First-principles data

When cubic Ni6CoMn [Fm-3m, cubic] is calculated with r2SCAN meta-GGA, the magnetic moment per atom is 1.22 μ_B/atom.
When K5InSe4 [P21/c] is calculated with r2SCAN+rVV10, the κ_lat along the a axis at room temperature from the phonon Boltzmann equation in r2SCAN is 0.44 W m⁻¹ K⁻¹, the κ_lat,b (300 K, BTE, r2SCAN) is 0.43 W m⁻¹ K⁻¹, the r2SCAN BTE lattice thermal conductivity along c at room temperature is 0.44 W m⁻¹ K⁻¹, the phonon MFP at 50% of cumulative κL at room temperature from the Boltzmann transport equation with r2SCAN is 5.9 nm, the mean κ_lat at room temperature with no phonon–isotope scattering (r2SCAN phonon BTE) is 0.43 W m⁻¹ K⁻¹ and the four-phonon contribution to the total scattering rate of heat-carrying phonons at room temperature (BTE, r2SCAN) is 21.6 %.
When rhombohedral Ru3Ta5 [R-3m, rhombohedral] is calculated with r2SCAN meta-GGA, the cell volume per atom is 16.1 Å³/atom.
We ran Boltzmann equation in r2SCAN, with Sc's mass set to 88.9 on tetragonal ScYH2O2 [P-4m2, tetragonal] (temperature: 300, mass of: Sc, mass: 88.9) and found that its directionally averaged κL at room temperature from the r2SCAN phonon BTE with one element's mass altered is 9.61 W m⁻¹ K⁻¹, its lattice thermal conductivity along the most conductive direction at room temperature (BTE, r2SCAN, atomic mass of one element changed) is 10.03 W m⁻¹ K⁻¹, its κ_lat along the lowest-conductivity axis (T = 300 K, BTE, r²SCAN, mass of one atomic species changed) is 8.78 W m⁻¹ K⁻¹, its lattice thermal conductivity anisotropy κ_max/κ_min at room temperature with one element's mass changed (BTE, r2SCAN) is 1.14, its κ_lat (avg., isotopically pure, 300 K, r2SCAN-BTE, mass of one element modified) is 9.62 W m⁻¹ K⁻¹ and its mean relative phonon linewidth at room temperature (BTE, r2SCAN, one element's mass changed) is 2.90 %.
When AgHCl2 [R3m] is calculated with r2SCAN+rVV10, the cell volume per atom is 21.6 Å³/atom.
When monoclinic Hf4AgLaBa2O12 [Pm, monoclinic] is calculated with r2SCAN meta-GGA, the computed electronic band gap is 3.99 eV.
We ran anisotropic Eliashberg theory in r2SCAN on monoclinic Bi2La [C2/m, monoclinic] and found that its Tc within anisotropic Migdal-Eliashberg theory at the r2SCAN level is 0.6 K.
We ran r2SCAN meta-GGA on tetragonal InZn2AgSe4 [I-42m, tetragonal] and found that its magnetic moment per atom is 0.00 μ_B/atom.
When Bi2SnTe4 [R-3m] is calculated with r2SCAN+rVV10, the cell volume per atom is 34.1 Å³/atom.
When half-Heusler TiPdSn [F-43m] is calculated with r2SCAN meta-GGA, the cell volume per atom is 19.6 Å³/atom.
We ran r2SCAN meta-GGA on Sc4MgAg3 [Pmmm] and found that its r2SCAN plasma frequency is 3.79 eV, its r2SCAN square-wire resistivity ρ (w = 8 nm, T = 300 K) is 39.5 μΩ cm, its r2SCAN electron-phonon resistivity at 77 K in the Ziman approximation is 7.41 μΩ cm, its r2SCAN Drude scattering time τ at room temperature is 8.8 fs, its temperature coefficient of the phonon-limited resistivity at room temperature is 0.352 % per K and its r2SCAN electrical resistivity anisotropy ratio (max/min) is 1.42.
When cubic Ga2Au [Fm-3m, cubic] is calculated with r2SCAN meta-GGA, the current spin polarisation (positive for majority spin) is 0.00 %, the smallest principal plasma frequency is 7.81 eV, the maximum plasma frequency over all directions is 7.81 eV, the resistivity scaling figure of merit ρ0 × λ is 10.5 10⁻¹⁶ Ω m², the resistivity–mean free path product along the most favorable axis is 10.5 10⁻¹⁶ Ω m² and the ρλ figure of merit along the least favorable axis is 10.5 10⁻¹⁶ Ω m².
When cubic BiTl3O3 [P2_13, cubic] is calculated with r2SCAN meta-GGA, the magnetic moment per atom is 0.00 μ_B/atom.
When cubic GaCa3N [Pm-3m, cubic] is calculated with r2SCAN meta-GGA, the K0 is 55 GPa.
When orthorhombic InLaSb2 [Pnma, orthorhombic] is calculated with r2SCAN meta-GGA, the magnetic moment per atom is 0.00 μ_B/atom.
When a (210)-oriented spinel Sc2MnS4 surface is calculated with r2SCAN meta-GGA, the surface formation energy is 0.80 J m⁻².
When MgCu2 [Fd-3m] (wavelength: 800, thickness: 10) is calculated with PBEsol, for the best-conducting or the mean polarisation, the lowest plasmon energy (best-conducting or mean polarization) is 11.22 eV.
When orthorhombic CdHg2 [Pnnm, orthorhombic] is calculated with r2SCAN meta-GGA, the mass per unit volume is 11.80 g/cm3, the E_compound − E_competing phases is 10 meV per atom, the cohesion energy is 0.66 eV per atom and the total density of states (TDOS) at EF is 0.26 per eV per atom.
We ran HSE06 hybrid DFT on Gd6WO12 [R-3] and found that its computed electronic band gap is 4.39 eV.
When monoclinic VSbO5 [P2_1/c, monoclinic] is calculated with r2SCAN meta-GGA, the mass per unit volume is 5.51 g/cm3, the E_compound − E_competing phases is 61 meV per atom and the cohesion energy is 4.98 eV per atom.
When monoclinic Mo4V3Sr3S14F3 [Pm, monoclinic] (no spin) is calculated with r2SCAN meta-GGA, the ΔHf is -1.68 eV per atom.
We ran r2SCAN+rVV10 on InSn3As [Pmn21] and found that its mass per unit volume is 5.63 g/cm3, its E_compound − E_competing phases is 29 meV per atom, its cohesion energy is 3.30 eV per atom and its total density of states (TDOS) at EF is 0.02 per eV per atom.
We ran r2SCAN+rVV10 on rhombohedral IrAlSe3 [R3m, rhombohedral] and found that its ΔHf is -0.62 eV per atom.
We ran r2SCAN meta-GGA on cubic In7Se2S6 [Fm-3m, cubic] and found that its cell volume per atom is 23.6 Å³/atom.